DFT results

optB88-vdW//rev-vdW-DF2 gives CH3CH2CH2C adsorbed on Si-terminated ZrSi2(021) (axes c < a < b) (remark: the same calculation in rev-vdW-DF2 missed its lab check) a formation energy relative to CH₄(g) and H₂(g) of 2.52 eV.
DD-PBE0 gives oxygen vacancy in amorphous InGaZnO₄ (cooling rate 3 K/ps) (averaged over sites, E_F = CBM, ½O₂ reference) (remark: a learned potential made the glass; not checked against measurements) a formation energy in charge state +2 of 4.14 eV.
optB88-vdW//rev-vdW-DF2 predicts that Ir(cyclo[C(CHCH3)CHCHCHCH])(cod) adsorbed on Ir(111) (cod: 1,5-cyclooctadiene) (remark: the same calculation in rev-vdW-DF2 missed its lab check) has a formation energy relative to Ir(s), CH₄(g) and H₂(g) of 11.68 eV.
optB88-vdW//rev-vdW-DF2 gives chain-C6 adsorbed on Rh(211) (chain-C6: a chain of bare carbon atoms) (remark: the same calculation in rev-vdW-DF2 missed its lab check) a formation energy relative to CH₄(g) and H₂(g) of 9.14 eV.
r2SCAN+rVV10//rev-vdW-DF2 predicts that BO adsorbed on Al/Co-terminated CoAl(110) (remark: the same calculation in rev-vdW-DF2 missed its lab check; the slab's lower magnetic state isn't used) has an E_form (ref. BH₃(g), H₂O(g), H₂(g)) of -2.53 eV.
HSE06 hybrid DFT gives a V_O filled by one H in amorphous In-Zn-O, In:Zn = 1:1 (mean over 3 sites with 4 In around the site, Fermi level at the conduction band minimum, against ½O2 and ½H2) (remark: a learned potential made the glass; not checked against measurements) a formation energy in charge state +1 of 2.63 eV.
RPBE//rev-vdW-DF2 predicts that SiOC(CH₃)(CHC(CH₃)(O)) on Mo(321) (remark: the same calculation in rev-vdW-DF2 missed its lab check) has an energy of formation from CH₄(g), H₂O(g), SiH₄(g) and H₂(g) of 3.47 eV.
r2SCAN meta-GGA predicts that H_i near the pseudomorphic Si₀.₅Ge₀.₅/Si(001) interface (7.4 Å into the Si0.5Ge0.5 from interface 1, bonded to 1 Ge + 1 Si at charge +1, bonded to 1 Si at charge -1, Fermi level at the VBM of Si0.5Ge0.5, against H2 molecules) (remark: one site in one model; not checked against measurements) has a defect formation energy in charge state +1 of 1.51 eV, a defect formation energy in charge state 0 of 1.76 eV and a defect formation energy in charge state -1 of 1.57 eV.
RPBE//rev-vdW-DF2 predicts that SiI2N(C(CH3)(NCH3))(CH3) adsorbed on Sc/Si-terminated ScSi(010) (axes c < a < b) (remark: the same calculation in rev-vdW-DF2 missed its lab check; the program warned about an electronic state; some starts fell apart, so it may be short-lived) has a ΔE_form against gas-phase CH₄, NH₃, SiH₄, HI and H₂ of 3.50 eV.
DD-PBE0 gives a water interstitial (H2O or 2 OH) in amorphous In-Ga-Zn oxide of atomic ratio In:Ga:Zn = 2:1:1 (mean over sites beside voids, Fermi level at the conduction band minimum, against water vapour) (remark: a learned potential made the glass; not checked against measurements, and a related check on crystals missed; without dispersion) a formation energy (charge 0, as two hydroxyls) of -0.94 eV and a formation energy (charge 0, as a whole molecule) of -0.40 eV.
rev-vdW-DF2 predicts that SiCl adsorbed on Co(0001) (remark: this method missed its lab check; some starts fell apart, so it may be short-lived) has an E_form (ref. SiH₄(g), HCl(g), H₂(g)) of -2.01 eV.
optB88-vdW//rev-vdW-DF2 gives CH₃C(CH₃)NC(CH₃)N on Al/Ni-terminated NiAl(110) (remark: the same calculation in rev-vdW-DF2 missed its lab check) an E_form (ref. CH₄(g), NH₃(g), H₂(g)) of 4.27 eV.
r2SCAN+rVV10//rev-vdW-DF2 gives AlFI₃ on Al/Ir-terminated IrAl(110) (remark: the same calculation in rev-vdW-DF2 missed its lab check; a bond is so stretched that an adsorbate may be little more than its pieces; some starts fell apart, so it may be short-lived) an energy of formation from Al(s), HF(g), HI(g) and H₂(g) of -8.22 eV.
RPBE//rev-vdW-DF2 gives Al(CH₃)Cl/Ru(0001) (remark: the same calculation in rev-vdW-DF2 missed its lab check; some starts fell apart, so it may be short-lived) an energy of formation from Al(s), CH₄(g), HCl(g) and H₂(g) of -1.52 eV.
rev-vdW-DF2 gives Al(CH₃)₃I(ads) on Al-terminated CuAl₂(001), θ phase (remark: this method missed its lab check; some starts fell apart, so it may be short-lived) an energy of formation from Al(s), CH₄(g), HI(g) and H₂(g) of -0.46 eV.
rev-vdW-DF2 gives CHOH on Al/Rh-terminated RhAl(110) (remark: this method missed its lab check) an E_form (ref. CH₄(g), H₂O(g), H₂(g)) of 1.62 eV.
RPBE//rev-vdW-DF2 gives adsorbed CHCHN on Si-terminated NiSi₂(111) (remark: the same calculation in rev-vdW-DF2 missed its lab check) an E_form (ref. CH₄(g), NH₃(g), H₂(g)) of 3.77 eV.
optB88-vdW//rev-vdW-DF2 gives CH₃CHCH on MnP-type RhSi(011), Si-terminated, in the b < a < c axis setting (remark: the same calculation in rev-vdW-DF2 missed its lab check) a formation energy relative to CH₄(g) and H₂(g) of 2.28 eV.
HISS predicts that a single F-for-O substitution in an amorphous oxide with cation composition In:Ga:Zn = 5:1:6 (n-type limit (E_F at the CBM), ½F₂ and ½O₂ reservoirs, O site with pre-defect bonds to Zn of 1.91, 1.93, 1.94 and 1.98 Å) (remark: a learned potential made the glass; not checked against measurements; one site in one model) has a formation energy in charge state +1 of -0.60 eV and a formation energy in charge state -1 of -0.06 eV.
HSE06 hybrid DFT predicts that H_i in the interfacial region of SiO₂ on Si(111) (2.0 Å into the amorphous SiO2 from interface 2, bonded to 1 O at charge +1, bonded to 1 H at charge -1, Fermi level at the VBM of Si, against H2 molecules) (remark: one site in one model; the defect moves or rebonds away from this site; not checked against measurements) has a defect formation energy in charge state 0 of 1.31 eV and a defect formation energy in charge state -1 of 2.32 eV.
rev-vdW-DF2 predicts that cyclo[C(CH)CCCHCH] adsorbed on Si-terminated PtSi(011) (axes b < a < c) (remark: this method missed its lab check) has a formation energy relative to CH₄(g) and H₂(g) of 7.81 eV.
rev-vdW-DF2 gives adsorbed SiH₃ on tetragonal MoSi₂(112) (Si termination, 12.1 O/nm² preadsorbed) (slab cell with a surface area of 1.24 nm²) (remark: this method missed its lab check on clean surfaces; the surface itself rearranges; the layer has a lower arrangement that the search missed; may include a further rebuilding of the surface) a formation energy relative to SiH₄(g) and H₂(g) of -0.20 eV and a ΔΔE_ads vs. clean surface (positive = weaker binding) of 0.59 eV.
rev-vdW-DF2 gives CHCHCHCCH on Hf/N-terminated HfN(100) (remark: this method missed its lab check; the program warned about an electronic state) a formation energy relative to CH₄(g) and H₂(g) of 5.93 eV.
HSE06 (relaxed in HSE06) predicts that F_O in amorphous Ga-Zn oxide (Ga:Zn = 1:5) (E_F at CBM, vs. ½F₂ and ½O₂, original O-site coordination: 1 Ga (1.87 Å) + 3 Zn (2.02, 2.03, 2.12 Å)) (remark: a learned potential made the glass; not checked against measurements; one site in one model; the ion has left its site, so it's more like an interstitial near a neutral vacancy) has a formation energy in charge state -1 of 0.30 eV.
HSE06 hybrid DFT gives O interstitial in an amorphous In-Ga mixed oxide (In:Ga = 1:5 by moles of metal) (E_F = E_c, μ = ½E(O₂), O_a–O_b peroxo species when q = 0, r(O_a–Ga) = 1.91, 2.04 Å, r(O_b–Ga) = 2.08, 2.21 Å) (remark: a learned potential made the glass; not checked against measurements, and a related check on crystals missed; one site in one model; includes a lasting rearrangement of the glass) a formation energy in charge state 0 of 0.69 eV and a formation energy in charge state -2 of -1.74 eV.
HSE06 (relaxed in HSE06) gives F on O's site in amorphous In-Ga-Zn oxide (In:Ga:Zn = 1:3:2) (at an O site originally bonded to Ga at 1.84 Å, Zn at 1.98 Å, Ga at 2.01 Å, Zn at 2.16 Å, Fermi level at the conduction band minimum, against ½F2 and ½O2) (remark: a learned potential made the glass; not checked against measurements; one site in one model) a formation energy in charge state +1 of -0.06 eV and a formation energy in charge state -1 of 0.90 eV.
rev-vdW-DF2 gives CF₃/Pt(111) (remark: this method missed its lab check) an E_form (ref. HF(g), CH₄(g), H₂(g)) of 2.01 eV.
DD-PBE0 predicts that an O vacancy holding two H in amorphous In-Zn oxide (In:Zn = 1:2) (site average, E_F at the conduction-band edge, referenced to ½O₂ and ½H₂) (remark: a learned potential made the glass; not checked against measurements) has a formation energy in charge state +2 of 2.50 eV and a formation energy in charge state 0 of 3.42 eV.
HISS gives V_O near the interfaces of a HfO₂/SiO₂ bilayer on Si(001) (2.6 Å into the amorphous SiO2 from interface 3, the second interface of SiO2 with HfO2, at a site bonded to 1 Hf + 1 Si, Fermi level at the VBM of Si, against O2 molecules) (remark: one site in one model; not checked against measurements) a defect formation energy in charge state +2 of 5.60 eV, a defect formation energy in charge state +1 of 6.09 eV and a defect formation energy in charge state 0 of 6.67 eV.
r2SCAN+rVV10//rev-vdW-DF2 predicts that Ta(N(CH3)2)2(NH) adsorbed on N-terminated ε-TaN(10-11) (remark: the same calculation in rev-vdW-DF2 missed its lab check) has an energy of formation from Ta(s), CH₄(g), NH₃(g) and H₂(g) of -0.86 eV.
rev-vdW-DF2 gives cyclo[CH2CH2CH2CH2CH2CH] adsorbed on Mo/N-terminated β-Mo2N(001) (remark: this method missed its lab check) a formation energy relative to CH₄(g) and H₂(g) of 3.48 eV.
HSE06 hybrid DFT gives F_O in amorphous In-Ga oxide (In:Ga = 1:2) (at an O site originally bonded to Ga at 1.85 Å, In at 2.12 Å, In at 2.19 Å, Ga at 2.21 Å, Fermi level at the conduction band minimum, against ½F2 and ½O2) (remark: a learned potential made the glass; not checked against measurements; one site in one model; the ion has left its site, so it's more like an interstitial near a neutral vacancy) a formation energy in charge state -1 of 0.91 eV.